Simulation summary

Ta2N (tantalum heminitride) (space group P-3m1), tungsten atoms randomly occupying tantalum lattice sites, 12.1 per 100 lattice sites, or 18% of the Ta sites; GGA-PBEsol (remark: a cell changed shape, which a film might not allow); typical distance from W to the nearest W 2.90 Å; typical distance from W to the nearest N 2.15 Å; typical distance from W to the nearest Ta 2.82 Å; typical distance from N to the nearest N 2.91 Å; typical distance from N to the nearest Ta 2.15 Å; typical distance from Ta to the nearest Ta 2.87 Å
WSi2 (tungsten silicide) (space group I4/mmm), chemical (antisite) disorder, long-range order parameter 0.76, where 1 is ordered and 0 random; GGA-PBEsol; typical distance from W to the nearest W 2.96 Å; typical distance from W to the nearest Si 2.54 Å; typical distance from Si to the nearest Si 2.53 Å